formula; symmetry; theory; gap slope with pressure [meV/GPa]; theoretical gap slope with log volume [eV]; theoretical least direct gap slope with log volume [eV]; hydrostatic bulk modulus [GPa]
N2H7Zn4P3O12; P-1; DFT (r2SCAN); 65.7; -2.29; -2.74; 34.9